Computed values

We ran r²SCAN on Th impurity at the Σ5 (210)[001] symmetric tilt grain boundary in face-centered cubic Ir (substituting for Ir 1.8 Å from the boundary plane, one solute atom per 0.83 nm²) (remark: this method missed its lab check) and found that its solute segregation energy, referenced to a substitutional site in bulk Ir (negative values favour segregation) is -2.88 eV.